Calculated properties

Formula	Space group	Functional	Formation energy referenced to the C2/m phases of TaNO and NbNO [meV atom⁻¹]
Nb₃TaN₄O₄	Cm, No. 8	vdW-DF-cx	4.401